Simulation summary

Li3Mn3Sn2 (space group P4mm) was studied in r²SCAN, where its mass density equals 5.15 g cm⁻³, its energy relative to the most stable decomposition products equals 60 meV/atom, its cohesion energy equals 2.83 eV/atom and its electronic DOS g(EF) equals 0.42 per eV per atom.